Computed values

1. Zn₂MgS₂Te [Imm2]: PET-MAD-S 1.6 (machine-learned potential) lowest optical phonon at the zone centre (negative if imaginary) 64.98 cm⁻¹, mean lattice thermal conductivity at 300 K 10.89 W/(m K), mean lattice thermal conductivity at 300 K with a single isotope of each element 11.40 W/(m K)
2. CaTi2S5 [C2]: r2SCAN0 theoretical band gap 1.7 eV
3. Ba4CoCuO6 [C2/m]: HISS magnetic moment 0.2 μB per atom
4. AgZn2AlTe4 [I-42m]: GGA-PBEsol volume 29 Å³ per atom
5. ScI3 [R-3], -1.5% biaxial strain in the (0001) plane: LDA volume 34 Å³ per atom
6. AlIr₂Ti [I4/mmm]: r²SCAN volume 14 Å³ per atom
7. Ni₄MgSb [F4̄3m]: LDA volume 13 Å³ per atom
8. SnCu₄ [I4/m], +1.6% biaxial strain in the (001) plane: PET-MAD-S 1.6 (machine-learned potential) lowest optical phonon at the zone centre (negative if imaginary) 95.06 cm⁻¹
9. Cd₅BeS₄Se₂ [Cm]: GGA-PBEsol formation energy -0.6 eV per atom
10. InTa₃ [P4/mmm]: GGA-PBEsol elastic constant C13 126.6 GPa, elastic constant C33 216.5 GPa, elastic constant C44 103.5 GPa, Drude plasma energy (mean over directions) 3.784 eV, Drude plasma energy (in the basal plane) 4.094 eV, Drude plasma energy (along c) 3.071 eV
11. AgAu₃ [Pmm2], at 1.5 GPa: r2SCAN+SOC density of states within about 0.2 eV of the Fermi level 0.323 states/eV per atom, mean Fermi velocity 10.30 10⁵ m/s
12. MnTiF6 [Fm-3m], -1% uniaxial strain along [111]: PBEsol+DMFT largest lasting moment of a d shell in the paramagnet 4.905 μB, largest instantaneous moment of a d shell 4.914 μB
13. AlBaSiN₃ [P2₁]: GGA-PBEsol theoretical smallest direct gap 3.114 eV
14. La5Ag [P4/mmm]: vdW-DF-cx formation energy -0.1 eV per atom
15. Ag₂LiSbS₄ [I4̄], -0.5% uniaxial strain along [110]: HSE06 lowest optical phonon at the zone centre (negative if imaginary) 34.73 cm⁻¹
16. SnNaCl₃ [Cmc2₁]: rVV10 (remark: doubtful) hole mass (harmonic mean over directions) 1.405 m_e